HSE06 with spin–orbit coupling run on trigonal dilithium hexafluorozirconate, valence-band holes (remark: The holes are so heavy that they may hop rather than move in bands, which the calculation assumes) finished: S (300 K, doping 1e+18 cm⁻³) = 872 uV/K, S (300 K, doping 1e+19 cm⁻³) = 674 uV/K, S (300 K, doping 1e+20 cm⁻³) = 476 uV/K, S (300 K, doping 1e+21 cm⁻³) = 283 uV/K
r2SCAN run on LiPr2(CN2)2F3 (space group C2/c) finished: root-mean-square displacement of Li along one axis at 0 K = 0.103 Å, root-mean-square displacement of Pr along one axis at 0 K = 0.032 Å, root-mean-square displacement of C along one axis at 0 K = 0.056 Å, root-mean-square displacement of N along one axis at 0 K = 0.063 Å, root-mean-square displacement of F along one axis at 0 K = 0.061 Å
r2SCAN with spin–orbit coupling run on BaMgSi (space group Pnma), holes (remark: The undoped crystal's own electrons and holes change the coefficient by 10 μV/K or more up to 10¹⁸ per cm³ at 300 K, up to 10¹⁹ at 600 K and up to 10²⁰ at 900 K, and the second set's often at heavier doping and lower temperature too. Those values hang on the gap, and on giving electrons and holes the same relaxation time. r2SCAN usually makes a gap too narrow. HSE06 gives these bands a gap of 0.37 eV) finished: S (600 K, doping 1e+18 cm⁻³) = 84 uV/K, S (600 K, doping 1e+19 cm⁻³) = 255 uV/K, S (600 K, doping 1e+20 cm⁻³) = 233 uV/K, S (600 K, doping 1e+21 cm⁻³) = 72 uV/K
r2SCAN with spin–orbit coupling run on BaAg2SiSe2S2 (space group C2, No. 5) finished: intrinsic Seebeck coefficient at 600 K = -229 uV/K, intrinsic Seebeck coefficient at 900 K = -143 uV/K
r2SCAN and HSE06 run on SrIrTeO6 (space group P312) finished: band center of the strongest IR absorption = 477 cm⁻¹, absolute infrared intensity of the most intense band = 3140 km/mol, total infrared intensity = 5082 km/mol, highest polar longitudinal optical phonon frequency = 689 cm⁻¹
r2SCAN+rVV10 run on BaMnSiSe4 (space group P2_1/m, No. 11) finished: vibrational Helmholtz energy A_vib at 50 K = 28 meV per atom, vibrational Helmholtz energy A_vib at 100 K = 22 meV per atom, vibrational Helmholtz energy A_vib at 200 K = -3 meV per atom, vibrational Helmholtz energy A_vib at 298 K = -38 meV per atom, vibrational Helmholtz energy A_vib at 600 K = -190 meV per atom, vibrational Helmholtz energy A_vib at 1000 K = -449 meV per atom
r2SCAN+U run on MgNi2TeO6 (space group P21/c), at 300 K finished: lattice thermal conductivity along the a axis within a single 100 nm grain = 2.2 W m-1 K-1, b-axis κ_ph within one 100 nm crystallite = 1.9 W m-1 K-1, lattice contribution to the thermal conductivity along c within one grain of size 100 nm = 1.8 W m-1 K-1
r2SCAN run on Ta3Se4 (space group P6_3/m, No. 176) finished: percentage change in lattice constant a for a volume change of 1% = 0.46, Δc/c (%) per 1% ΔV/V = 0.09